## HfO2(001) (monoclinic, hydroxylated, bridging OH at 7.6 nm⁻²), surface Hf atom (bonded to 6 O, and to O of the adsorbate; 1.1 Å below the adsorbate-free surface's top heavy atom) beside intact adsorbed RuO4, at a coverage of 0.95/nm²
r2SCAN ΔSCF on r2SCAN+rVV10 geometries results
remark: its lab check passed, but had no case like this; less sure for a transition metal in a compound
core-level Hf 4f7/2 binding-energy shift (relative to the substrate's own line): 0.12 eV
initial-state part of the Hf 4f7/2 shift (relative to the substrate's own line): 0.00 eV
final-state (screening) part of the Hf 4f7/2 shift (relative to the substrate's own line): 0.12 eV